DFT results

1. bond scission in CH3OH* to give CH3* and OH* on Mo(110) with a pre-existing CH2CHCH2 adlayer of density 2.7 nm⁻², slab area 1.12 × 10⁻¹⁴ cm² per cell: harmonic transition-state theory on rev-vdW-DF2 (remark: this method missed its lab check on clean surfaces' barriers; any barrier to entering the layer is left out; only an estimate, as no saddle converged) log10 of the reactive uptake coefficient at 300 °C, excluding site blocking by the layer -3.8
2. SiH3SiH2 adsorbed on Ni-terminated δ-Ni2Si(100) (axes b < a < c) precovered with 2.9 PF3 per nm², 1.05 nm² cell: rev-vdW-DF2 (remark: the layer rearranges into a higher form than its reference, and a lower one may exist) smallest bond length between Si of the adsorbate and Ni of the surface 2.30 Å, nearest-neighbor distance from adsorbate Si to surface Si 2.87 Å, smallest bond length between H of the adsorbate and Ni of the surface 1.56 Å, longest Si–H bond in the adsorbed species 1.76 Å, Si–Si bond length in the adsorbate 2.37 Å
3. amorphous InGaZnO_x (In/Ga/Zn molar ratio 1/3/6), O atom (neighbours Zn at 1.89 Å (which has 4 O), Zn at 1.89 Å (4 O), In at 2.02 Å (5 O)), no defects, quench #7: HSE06 ΔSCF on r2SCAN geometries (remark: not checked against measurements; a learned potential made the glass) O 1s core-level shift (CLS) from the mean O binding energy in the pristine film -0.66 eV
4. atomic Ir incorporated interstitially in a-C:H ([H] = 36 at.%), q = 0, ensemble mean over amorphous models, lowest-energy site in each: r²SCAN (remark: the glass is a bond-switching model; charge or spin leaves the guest in some cells) Bader charge on the Ir atom 0.38 e, total magnetisation 1 Bohr magnetons
5. added Ru atom in a-GeO2, q = -1, ensemble mean over amorphous models, lowest-energy site in each: r²SCAN (remark: this method missed its lab check; a learned potential made the glass) nearest-neighbor distance of Ru 1.96 Å
6. amorphous hydrogenated silicon with 10 at.% hydrogen content (simulated as H12Si108), reaction Si-H + HCl → Si-Cl + H2 of one molecule with one Si-H bond, at one 1.49 Å bond picked for a low transition state, with the attacked Si bonded to H at 1.49, Si at 2.40, Si at 2.44 and Si at 2.47 Å, and the leaving H to 1 Si, at the transition state: r2SCAN+rVV10 (remark: a learned potential made the glass; other bonds change too; the highest of 2 saddles; a higher saddle may lie on the way) q_Bader(attacked Si) 0.19 e, Bader charge on the leaving H atom -0.27 e, AIM charge on the chlorine atom from the reactant molecule -0.66 e, QTAIM charge of the transferred H atom 0.19 e
7. polar orthorhombic (Pca21) Hf0.5Zr0.5O2 with Sr on 6.25% of the cation sites and compensating vacancies on 3.12% of the O sites, (111) film, biaxial strain ε = -2%, one Hf15Zr15Sr2O62 quasirandom cell, lowest-lying unconstrained +P to −P path found, 32 f.u.: r2SCAN+rVV10 (remark: not checked against measurements; the path passes a structure below both polar states) ferroelectric switching energy barrier 20.2 meV per formula unit
8. Ag (Fm-3m), Ti_Ag at the (111) CTB: r²SCAN (remark: this method missed its lab check) change in fault energy per 1% of sites, estimated for a dilute random solid solution 1.3 mJ/m²
9. short-circuited NbN(111)/Al0.86Sc0.14N(0001)/NbN(111) capacitor with a wurtzite film and N-terminated electrodes, 8 cation planes thick, ordered alloy (minority cations in zigzag chains), epitaxially strained rock-salt NbN, single polar domain, cation planes indexed along the polarization direction: r2SCAN+rVV10 (remark: not checked against measurements; an electrode reconstructed; an interface reacted) polar cation–anion off-centring along the film normal in cation layer 7 0.54 Å, polar cation–anion off-centring along the film normal in cation layer 8 0.58 Å
10. diamond (110) face with all other surface sites capped by H atoms, reaction C2H4(g) → C2H4* (addition to dangling bonds; one C atom bonds to each site) at two top atoms that face each other across a trough (bare C and bare C), slab model with a 1.07 nm² lateral cell: r2SCAN+rVV10 ZPE correction to the activation barrier, relative to the adsorbed state 0.03 eV, zero-point vibrational energy (ZPVE) correction to the TS energy, relative to the separated reactants 0.04 eV, zero-point energy correction to the adsorption energy before reaction 0.00 eV, difference in zero-point energy between the product and the separated reactants (product minus reactants) 0.28 eV
11. ZnInGaO4 (R3m), O vacancy, ordered model, O site with 1 Ga and 3 Zn neighbors, q = +2, defect density 1e20 cm⁻³, without phonon-carrier scattering: PBEsol (partly with r2SCAN force constants) + T-matrix and Boltzmann transport (remark: the same calculation in r2SCAN missed its lab check on dopants that give free carriers; the defect's scattering is probably a little low; the real, disordered material conducts heat much less well; a lower structure may have been missed; this charge state may not be the stable one) mean defect-induced phonon scattering rate at 0.5 THz 0.063 ns⁻¹, mean defect-induced phonon scattering rate at 1 THz 1.0 ns⁻¹, mean defect-induced phonon scattering rate at 1.5 THz 5.8 ns⁻¹, mean defect-induced phonon scattering rate at 2 THz 55 ns⁻¹
12. reaction Zr(CH3)2Cp2* + H* → Zr(CH3)Cp2* + CH4* on Si-terminated ZrSi2(021) (axes c < a < b): rev-vdW-DF2 breaking Zr-C bond distance at the TS 2.46 Å, length of the forming C-H bond in the transition state 1.56 Å, magnitude of the TS imaginary frequency with the slab atoms held fixed 1022 1/cm, net Bader charge of the adsorbate at the transition state -0.09 e, ZPE difference between transition state and initial state -0.03 eV